When single Hf atom on freestanding GaS monolayer with one S vacancy in the top S layer is calculated with r2SCAN+rVV10 (remark: not checked against measurements; a trap on the path costs more to leave; from below, a trap on the path costs more to leave; assumes that the spin changes freely; leaving the opening costs more), the through-layer migration barrier for an atom landing on the upper face, relative to its landing site is 2.17 eV and the permeation barrier through the sheet from the lower side, relative to the adsorption site where the atom lands is 0.09 eV. When one Rh atom on freestanding graphene with a single C vacancy surrounded by 3 substitutional N atoms in place of its rim atoms is calculated with r2SCAN+rVV10 (remark: not checked against measurements; assumes that the spin changes freely; leaving the opening costs more), the activation energy for penetration of the sheet from the site where it lands is 2.53 eV.